Simulation summary

lithium bismuth telluride LiBiTe₂ (P3m1) / HSE06 with spin-orbit coupling / minimum direct gap minus fundamental gap from HSE06 with spin-orbit coupling 0.13 eV / spin–orbit lowering of the HSE06 gap Eg 1.08 eV
palladium platinum chloride PdPt₂Cl₆ (C2/m) / HSE06 with spin-orbit coupling / minimum direct gap minus fundamental gap from HSE06 with spin-orbit coupling 0.30 eV / spin–orbit lowering of the HSE06 gap Eg 0.12 eV